First-principles data

HSE06 gives BaYAuSe3 in #63 a theoretical E_g (direct) of 2.20 eV, a bandgap calculated with spin–orbit coupling (SOC) of 1.88 eV and a theoretical smallest direct gap including spin–orbit coupling (SOC) of 2.14 eV.

HSE06 gives NaSn(BF4)F2 in #1 a theoretical E_g (direct) of 6.28 eV, a bandgap calculated with spin–orbit coupling (SOC) of 5.61 eV and a theoretical smallest direct gap including spin–orbit coupling (SOC) of 6.21 eV.

HSE06 gives SrLaCuSe2S in #63 a theoretical E_g (direct) of 2.36 eV and a bandgap calculated with spin–orbit coupling (SOC) of 1.95 eV.

HSE06 gives Rb2TiSb2 in #72 a theoretical E_g (direct) of 0.69 eV, a bandgap calculated with spin–orbit coupling (SOC) of 0.66 eV and a theoretical smallest direct gap including spin–orbit coupling (SOC) of 0.68 eV.

HSE06 predicts that Zn2RuCl8 in P-1 has a theoretical E_g (direct) of 1.84 eV.

HSE06 gives C5H7BrO2Pd in #2 a theoretical E_g (direct) of 3.74 eV and a bandgap calculated with spin–orbit coupling (SOC) of 3.64 eV.

HSE06 predicts that C11H14N2O4 in #4 has a theoretical E_g (direct) of 2.89 eV and a bandgap calculated with spin–orbit coupling (SOC) of 2.89 eV.

r2SCAN gives CuCr4VSe8 in #216 a theoretical E_g (direct) of 0.56 eV.

HSE06 predicts that Rb2K3S3 in #87 has a theoretical E_g (direct) of 2.79 eV and a bandgap calculated with spin–orbit coupling (SOC) of 2.68 eV.

HSE06 predicts that CdSO4·H2O in P21/c has a theoretical E_g (direct) of 5.62 eV and a bandgap calculated with spin–orbit coupling (SOC) of 5.62 eV.

HSE06 predicts that Ag9Ge2O8(NO3) in #1 has a theoretical E_g (direct) of 1.35 eV and a bandgap calculated with spin–orbit coupling (SOC) of 1.25 eV.

HSE06 predicts that Rb2FeF5 in P4/mmm has a theoretical E_g (direct) of 4.88 eV.

HSE06 predicts that Y2MgPtO6 in #146 has a theoretical E_g (direct) of 4.06 eV, a bandgap calculated with spin–orbit coupling (SOC) of 4.06 eV and a theoretical smallest direct gap including spin–orbit coupling (SOC) of 4.06 eV.

HSE06 predicts that KTmSnCl6 in #149 (remark: 4f levels left out) has a theoretical E_g (direct) of 4.79 eV, a bandgap calculated with spin–orbit coupling (SOC) of 4.62 eV and a theoretical smallest direct gap including spin–orbit coupling (SOC) of 4.62 eV.

r2SCAN+rVV10 predicts that C14H12CdN6O6 in #14 has a theoretical E_g (direct) of 2.36 eV.

GW (G0W0@r2SCAN) gives BiTiSbO6 in #149 a theoretical E_g (direct) of 3.55 eV, a quasiparticle weight at the valence band maximum of 0.77, a quasi-particle pole strength at the conduction band bottom of 0.75, a bandgap calculated with spin–orbit coupling (SOC) of 3.43 eV and a theoretical smallest direct gap including spin–orbit coupling (SOC) of 3.43 eV.